First-principles data

formula & symmetry & case & method & remark & result & experiment \\
\hline
K4Fe3AlO8 & Cc & - & r2SCAN+U & - & bulk modulus 59 GPa & - \\
cubic PtGe(100) surface & P213, #198 & - & DFT (r2SCAN) & - & surface energy 0.5 J/m² & - \\
tetragonal SrAl3B & P4mm, #99 & - & DFT (r2SCAN) & - & volume 20 Å³ per atom & - \\
orthorhombic NiPt & Pmma, #51 & - & DFT (r2SCAN) & - & computed band gap 0.0 eV & Pt0.5Ni0.5 (alloy, disordered fcc, Fm-3m): band gap 0 eV (a metal, no gap) \\
monoclinic AuV3O6 & P2/m, #10 & - & r2SCAN+U & - & formation energy -2.1 eV per atom & - \\
La3CuO5 & P63/mmc & - & DFT (r2SCAN) & - & density 6.01 g/cm³; energy above competing phases 308 meV/atom; cohesive energy 6.18 eV/atom & - \\
trigonal MnVSe3F & P3m1, #156 & - & r2SCAN+rVV10 & - & net magnetic moment 0.8 μB per atom & - \\
triclinic ScSn2SbS6 & P1, #1 & - & DFT (r2SCAN) & - & electronic permittivity by r2SCAN 8.75 & - \\
CaPt3P2F2 & C2/m & - & DFT (r2SCAN) & - & formation energy -1.8 eV per atom & - \\
Rb3K(BF4)4 & Pm & (001) surface & DFT (r2SCAN) & - & surface energy 0.1 J/m² & - \\
monoclinic Li6Mn2ON2S(210) surface & Pc, #7 & - & DFT (r2SCAN) & perhaps lowered by a distortion & surface energy 0.9 J/m² & - \\
hexagonal Sc2CrMoN5 & P63/mmc, #194 & - & DFT (r2SCAN) & - & volume 11 Å³ per atom & - \\
orthorhombic Fe7Pt4Ga & Pmmm, #47 & double counting: fixed, bands: pbesol, kelvin: 600 & PBEsol+DMFT at 600 K with a fixed double counting & - & magnetic ions' share of the states at the poorer edge of the gap by DMFT, taken as 0 if there is no gap or a wide band sets it 0.00 %; mean lasting moment of the Fe atoms by DMFT 2.37 μB & - \\
rhombohedral MgSi3S2 & R-3m, #166 & - & DFT (r2SCAN) & - & volume 20 Å³ per atom & - \\
orthorhombic KNiCoSe2 & C222, #21 & - & DFT (r2SCAN) & - & net magnetic moment 0.0 μB per atom & - \\
orthorhombic BeCoAlO4 & Pnma, #62 & - & r2SCAN+U & - & shear modulus 165 GPa; Young's modulus 402 GPa & - \\
orthorhombic NaBaB11C & Imm2, #44 & - & derived from diffusion Monte Carlo on cohesion (with LDA's fixed nodes) and from the RPA on formation and cohesion (on r2SCAN's orbitals) & - & shortfall of the RPA's cohesive energy 0.36 eV per atom & - \\
rhombohedral Na2Ni3Cl8 & R-3m, #166 & - & r2SCAN+U & - & computed least direct gap 3.35 eV & - \\
monoclinic Li2MgCdHfO5 & C2, #5 & - & hybrid DFT (HSE06) & - & computed band gap 4.7 eV & - \\
orthorhombic Sc2Pt3Si2 & Pbam, #55 & - & r2SCAN, from the Fermi surface & - & mean plasma frequency 1.88 eV & - \\
trigonal Y2PtGeRu2O12 & P312, #149 & - & r2SCAN+rVV10 & - & shear modulus 69 GPa; Young's modulus 183 GPa & - \\
Mn2Al9 & P21/c & double counting: fixed, bands: r2scan, kelvin: 600 & r2SCAN+DMFT at 600 K with a fixed double counting & - & magnetic ions' share of the states at the poorer edge of the gap by DMFT, taken as 0 if there is no gap or a wide band sets it 0.00 % & - \\
monoclinic FeMoF6 & P2/c, #13 & - & r2SCAN+U & - & volume 19 Å³ per atom & - \\
alpha-AlH3 & - & - & DFT (r2SCAN) & - & density 1.49 g/cm³; cohesive energy 2.72 eV/atom & density 1.477 g/cm³ (α), cohesive energy 2.67 eV per atom \\